Ba1 S4 Sc4 Se4 Sr1 (space group C222) (4 GPa) was studied in GLLB-SC, where its calculated bandgap equals 3.7 eV.

LaSiGe (space group P6/mmm) was studied in MACE-MPA-0 (machine-learned potential), where its bulk modulus equals 72 GPa.

Pt2Mo-type VNi2 (space group Immm) (ε_biax = -2.4% in the (001) plane, all other strains zero) was studied in DFT (LDA), where its D(E) averaged from about 0.2 eV below to about 0.2 eV above EF equals 0.782 states/eV per atom and its Fermi velocity averaged over the Fermi surface equals 3.735 10⁵ m/s.

Within DFT (r2SCAN), Hg2STe (space group P3m1) is found to have a lowest zone-centre optic mode frequency (negative when imaginary) of 13.74 cm^-1.

Cl3 In1 Tl1 (space group R3) (ε_biax = +1.5% in the (0001) plane, all other strains zero) was studied in DFT-PBEsol, where its elastic strain energy equals 2.079 meV atom⁻¹ and its average in-plane stress (tensile positive) equals 0.684 GPa.

Pb1 Ti2 Zn1 (space group P4/mmm) was studied in DFT (r2SCAN) (remark: without LO-TO splitting), where its highest phonon wavenumber at q = 0 (without LO–TO splitting) equals 276 cm^-1.

Al3 Cu1 Ru2 (space group P4/mmm) was studied in HSE12, where its average volume per atom equals 13 Å³ per atom.

Au1 Br1 Cl1 I1 Na4 (space group P2/m) (-0.8% axial strain in the [001] direction) was studied in MACE-MPA-0 (machine-learned potential), where its average volume per atom equals 28 Å³ per atom.

Within PET-OMat-S (machine-learned potential), Al1 Cu2 Ir1 (space group F-43m) is found to have a ΔHf of -0.3 eV atom⁻¹.

Mo1 O8 V2 (space group Cmm2) (-1% axial strain in the [100] direction) was studied in DFT (r2SCAN), where its lowest zone-centre optic mode frequency (negative when imaginary) equals -98.88 cm^-1, its ε∞ (isotropic average) equals 5.571 and its zero-frequency electronic refractive index (directional average) equals 2.360.

Au1 Mg4 (space group I4/mmm) was studied in DFT-PBEsol, where its lowest zone-centre optic mode frequency (negative when imaginary) equals 85.92 cm^-1.

Within hybrid DFT (HSE06), Au1 Bi1 Ca2 (space group Fm-3m) (ε_biax = -2.25% in the (001) plane, all other strains zero) is found to have a ⟨dNN⟩ of 3.246 Å, a min. Au–1NN distance of 3.246 Å and a longest center-to-vertex distance in the Au coordination polyhedron of 3.246 Å.

Ga2 O8 Sb1 Ta1 (space group Cmmm) was studied in DFT (LDA), where its calculated smallest valence-to-conduction band gap at the same k-point equals 1.673 eV.

Ba3 O5 Si1 (space group P-43m) was studied in rigid-ion Morse (force field), where its lowest zone-centre optic mode frequency (negative when imaginary) equals 34.83 cm^-1.

Zr3Au2In (space group P4/mmm) was studied in PET-OMat-S (machine-learned potential), where its lowest zone-centre optic mode frequency (negative when imaginary) equals 56.29 cm^-1.

Ba2AuCu (space group R3m) (-1.2% uniaxial strain along [1-100]) was studied in r2SCAN+SOC, where its calculated bandgap equals 0.0 eV.